SiMe3(OH) adsorbed on hydroxylated anatase TiO2(001), with 4.7 terminal OH per nm², undissociated, 0.78 molecules/nm² by r2SCAN+rVV10 (remark: the real surface's reconstruction is left out) → deformation energy of the surface 0.16 eV, deformation energy of the adsorbate 0.03 eV, interaction energy of the deformed adsorbate and surface -1.17 eV, nonlocal dispersion term of the adsorption energy -0.28 eV
hexafluorobutadiene adsorbed on bare Ni(111), undissociated, 1.20 molecules/nm² by r2SCAN+rVV10 → deformation energy of the surface 0.10 eV, deformation energy of the adsorbate 6.65 eV, interaction energy of the deformed adsorbate and surface -8.93 eV, nonlocal dispersion term of the adsorption energy -0.70 eV
AlMe3 adsorbed on fluorinated wurtzite ZnO(10-10), with 11.9 F per nm², undissociated, 0.75 molecules/nm² by r2SCAN+rVV10 (remark: the surface is metastable, as it has a lower form; a bond of the surface opens) → deformation energy of the surface 1.75 eV, deformation energy of the adsorbate 1.57 eV, interaction energy of the deformed adsorbate and surface -4.96 eV, nonlocal dispersion term of the adsorption energy -0.24 eV
acetic acid adsorbed on amorphous SiO2 with 4.1 OH per nm², coverage 0.69 per nm², intact by r2SCAN+rVV10 (remark: one small patch, and a learned potential made the glass; the surface is metastable, as it has a lower form) → deformation energy of the surface 0.17 eV, deformation energy of the adsorbate 0.05 eV, interaction energy of the deformed adsorbate and surface -1.32 eV, nonlocal dispersion term of the adsorption energy -0.25 eV